Formula  Space group  Method  Remark  Energy of mixing ΔE_mix (reference states: Ni6In2N and Ni6Ga2N, both in space group Fm-3m) [meV atom⁻¹]
Ni6InGaN  F-43m, cubic  LAK  doubtful: it includes the strain energy of another functional's geometry  17.88